Calculated properties

Calculations on Ni₃Ga₂Zn (P3̄m1) with SCAN+rVV10 yield an electronic density of states near the Fermi level (within about 0.2 eV) of 0.480 states/eV per atom.
With rVV10, we obtain for Y₄CNS₂ (P2/m) an electronic density of states near the Fermi level (within about 0.2 eV) of 0.226 states/eV per atom.
With SCAN, we obtain for PbSi3CGe3 (Pmm2) an electronic density of states near the Fermi level (within about 0.2 eV) of 0.012 states/eV per atom.
Calculations on IrAg₇ (Fm3̄m) (biaxially strained by +1.5% in the (001) plane) with WC yield an electronic density of states near the Fermi level (within about 0.2 eV) of 0.412 states/eV per atom.
Calculations on SiSn (P3m1) (ε_biax = +2.4% in the (101̄0) plane, all other strains zero) with HSE06 yield an electronic density of states near the Fermi level (within about 0.2 eV) of 0.107 states/eV per atom.
With HSE06, we obtain for Pt5Zn (Cmmm) an electronic density of states near the Fermi level (within about 0.2 eV) of 0.618 states/eV per atom.
Calculations on ZnPd₂Cu (Fm3̄m) (ε_biax = +1.6% in the (110) plane, all other strains zero) with WC yield an electronic density of states near the Fermi level (within about 0.2 eV) of 0.182 states/eV per atom and a ⟨v_F⟩ of 9.182 10⁵ m/s.
With HISS, we obtain for Fe₃CoNi₂ (P4/mmm) (remark: doubtful: the cell isn't fully relaxed) an electronic density of states near the Fermi level (within about 0.2 eV) of 0.255 states/eV per atom, a spin polarisation near the Fermi level of -18.17 % and a maximum site-projected spin moment of 3.509 Bohr magnetons.
With PBEsol, we obtain for Y₂TiIn₂ (Immm) (remark: doubtful: two programs disagree under PBEsol) an electronic density of states near the Fermi level (within about 0.2 eV) of 0.933 states/eV per atom and a maximum site-projected spin moment of 0.944 Bohr magnetons.
Calculations on Mg₂YFe₂ (I4/mmm) with optB88-vdW yield an electronic density of states near the Fermi level (within about 0.2 eV) of 0.639 states/eV per atom, a spin polarisation near the Fermi level of -22.46 % and a maximum site-projected spin moment of 1.838 Bohr magnetons.
With r²SCAN+D3(BJ), we obtain for V₂Ga (I4/mmm) an electronic density of states near the Fermi level (within about 0.2 eV) of 0.832 states/eV per atom, a ⟨v_F⟩ of 2.901 10⁵ m/s, a polarization-averaged intraband plasma energy of 4.074 eV, an intraband plasma energy for polarisation parallel to the basal plane of 4.767 eV, a product of resistivity and electron mean free path, averaged over directions of 10.10 10⁻¹⁶ Ω m² and a basal-plane resistivity scaling figure of merit (ρ_0λ) of 7.337 10⁻¹⁶ Ω m².
Calculations on Cu₂GeS₂Se (Imm2) with PBEsol yield an electronic density of states near the Fermi level (within about 0.2 eV) of 0.064 states/eV per atom, a shear modulus (VRH average) of 33.51 GPa, a VRH Young's modulus of 88.36 GPa, a Poisson's ratio (Voigt–Reuss–Hill average) of 0.318, a polycrystalline longitudinal sound velocity of 5.011 km/s and a transverse elastic wave velocity in the polycrystal of 2.587 km/s.
With r2SCAN, we obtain for Ti₃LiAl₂ (Cmmm) an electronic density of states near the Fermi level (within about 0.2 eV) of 0.934 states/eV per atom, a polarization-averaged intraband plasma energy of 3.482 eV and a product of resistivity and electron mean free path, averaged over directions of 12.28 10⁻¹⁶ Ω m².
With optB88-vdW, we obtain for Mg₃Sc₃Au₂ (P6̄2m) an electronic density of states near the Fermi level (within about 0.2 eV) of 0.854 states/eV per atom.
With PBEsol, we obtain for La₄Ag₃Zn (P4/mmm) (at a pressure of 2 GPa) an electronic density of states near the Fermi level (within about 0.2 eV) of 1.002 states/eV per atom.
Calculations on BaWO₃ (Pm3̄m) with r²SCAN-L yield an electronic density of states near the Fermi level (within about 0.2 eV) of 0.357 states/eV per atom.